Computed values

Formula, Space group, Theory, Result
Sr3Ag3Sn, "C2/m, monoclinic", r²SCAN, average Sr Bader charge 1.35 e; average Ag Bader charge -1.02 e; average Sn Bader charge -1.00 e
Au4In, "P21/c, monoclinic", r²SCAN, average Au Bader charge -0.21 e; average In Bader charge 0.85 e
Ca3Fe2Sn7, "Cmmm, orthorhombic", r²SCAN, average Ca Bader charge 1.39 e; average Fe Bader charge -0.17 e; average Sn Bader charge -0.55 e
LaGd2Mg3Ir2Pt, "Amm2, orthorhombic", r²SCAN, average La Bader charge 1.31 e; average Gd Bader charge 1.45 e; average Mg Bader charge 1.44 e; average Ir Bader charge -2.62 e; average Pt Bader charge -3.29 e
Sr2Sc2Bi2P, I4/mmm, r²SCAN+rVV10, average Sr Bader charge 1.38 e; average Sc Bader charge 1.54 e; average Bi Bader charge -1.87 e; average P Bader charge -2.08 e
C2H3BF4LiN, "P21/c, monoclinic", r²SCAN+rVV10, average Li Bader charge 0.92 e; average B Bader charge 2.52 e; average C Bader charge 0.54 e; average N Bader charge -1.41 e; average H Bader charge 0.12 e; average F Bader charge -0.87 e
V2Fe3, "I4/mmm, tetragonal", r²SCAN, average V Bader charge 0.82 e; average Fe Bader charge -0.54 e
MgAu4Zn2, "I4/mmm, tetragonal", r²SCAN, average Mg Bader charge 1.62 e; average Au Bader charge -0.70 e; average Zn Bader charge 0.59 e
Ru, P63/mmc, r²SCAN, average Ru Bader charge 0.00 e
RaSe2, "C2/c, monoclinic", r²SCAN+rVV10, average Ra Bader charge 1.50 e; average Se Bader charge -0.75 e
Lu2O2ICl, "C2/m, monoclinic", r²SCAN+rVV10, average Lu Bader charge 2.14 e; average O Bader charge -1.42 e; average I Bader charge -0.69 e; average Cl Bader charge -0.76 e
YRu2Ga2B, "P4/mmm, tetragonal", r²SCAN, average Y Bader charge 1.78 e; average Ru Bader charge -0.56 e; average Ga Bader charge -0.11 e; average B Bader charge -0.42 e